amorphous SiO2 surface with an OH density of 4.1 nm⁻², MoOCl4 adsorbed, 1.45 nm² supercell by r²SCAN+rVV10 (remark: not checked against measurements; one patch of a glass that a learned potential made; the slab has a lower form) => molecular adsorption energy, E(surface + molecule) − E(surface) − E(molecule) -0.96 eV
bare Mo(110), trimethylgallium adsorbed, 1.12 nm² cell by optB88-vdW//r²SCAN+rVV10 (remark: not checked against measurements; a lower, reacted state exists) => molecular adsorption energy, E(surface + molecule) − E(surface) − E(molecule) -1.59 eV
amorphous Si3N4, surface groups: 4.3 NH2/nm² + 4.3 NH/nm², TiCl4 adsorbed on a full inhibitor layer of acetylacetone (enol) (bound by Hacac + NH2* → C5H7O2* + NH3; 3.4 per nm²), 1.16 nm² supercell by r²SCAN+rVV10 (remark: not checked against measurements; one patch of a glass that a learned potential made; the slab has a lower form) => molecular adsorption energy, E(surface + molecule) − E(surface) − E(molecule) -1.08 eV
amorphous Al2O3 surface with an OH density of 7.2 nm⁻², Mo(CO)6 adsorbed on a full inhibitor layer of butyltrihydroxysilane (bound by Si(nBu)(OH)3 + OH* → SiC4H11O3* + H2O; 3.6 per nm²), less one molecule per cell,, 1.11 nm² supercell by rev-vdW-DF2//r²SCAN+rVV10 (remark: not checked against measurements; one patch of a glass that a learned potential made; the reference layer relaxed to a lower form; the slab has a lower form) => molecular adsorption energy, E(surface + molecule) − E(surface) − E(molecule) -0.59 eV
clean Ru(0001), tricarbonyl(1,3-cyclohexadiene)ruthenium adsorbed on a full inhibitor layer of pyridine (bound by pyridine → pyridine*; 2.5 per nm²), 1.57 nm² supercell by rev-vdW-DF2//r²SCAN+rVV10 (remark: not checked against measurements; it binds more strongly between the inhibitors) => molecular adsorption energy, E(surface + molecule) − E(surface) − E(molecule) -0.57 eV
amorphous HfO2 surface with an OH density of 6.7 nm⁻², dimethylbis(methylcyclopentadienyl)hafnium adsorbed on a full inhibitor layer of aniline (bound by aniline + OH* → C6H6N* + H2O; 4.2 per nm²), less one molecule per cell,, 1.19 nm² supercell by optB88-vdW//r²SCAN+rVV10 (remark: not checked against measurements; one patch of a glass that a learned potential made) => molecular adsorption energy, E(surface + molecule) − E(surface) − E(molecule) -1.05 eV
bare W(110), bis(ethylcyclopentadienyl)ruthenium adsorbed on a full inhibitor layer of butanal (bound by butanal → C4H7O* + ½ H2; 4.0 per nm²), 1.48 nm² cell by rev-vdW-DF2//r²SCAN+rVV10 (remark: not checked against measurements) => molecular adsorption energy, E(surface + molecule) − E(surface) − E(molecule) -0.57 eV
clean Cu(111), bis(ethylcyclopentadienyl)ruthenium adsorbed on a full inhibitor layer of HCOOH (bound by HCOOH → CHO2* + ½ H2; 6.7 per nm²), 1.48 nm² supercell by r²SCAN+rVV10 (remark: not checked against measurements) => molecular adsorption energy, E(surface + molecule) − E(surface) − E(molecule) -0.99 eV
TiN(111) covered by a complete O layer continuing the N sublattice, with H on one third of the O atoms, HfCl4 adsorbed, 0.93 nm² supercell by optB88-vdW//r²SCAN+rVV10 (remark: not checked against measurements; includes a surface proton's move) => molecular adsorption energy, E(surface + molecule) − E(surface) − E(molecule) -1.34 eV